First-principles data

We ran HSE06 on r2SCAN+rVV10 geometries on rock salt GaN with Ca on 8.33% of the cation sites and Hf on 8.33% of the cation sites (stress-free, one quasi-random Ga40Ca4Hf4N48 cell) (remark: not checked against measurements) and found that its valence-band maximum relative to that of the wurtzite phase, aligned at the anions is 0.13 eV and its CBM relative to wurtzite CBM (aligned at the anions) is -0.15 eV. When zinc blende GaN co-doped with 4.17% Mg and 2.08% Nb on the cation sites (stress-free, one quasi-random Ga45Mg2NbN48 cell) is calculated with HSE06 on r2SCAN+rVV10 geometries (remark: not checked against measurements), the valence-band maximum relative to that of the wurtzite phase, aligned at the anions is 0.24 eV and the CBM relative to wurtzite CBM (aligned at the anions) is -0.21 eV.